YScAlN3 in Pmmm was studied in DFT (LDA) (remark: doubtful: it includes the strain energy of another functional's geometry), where its excess enthalpy over a mechanical mixture of Pmmm YSc2N3 and Pmmm YAl2N3 equals 16.10 meV atom⁻¹.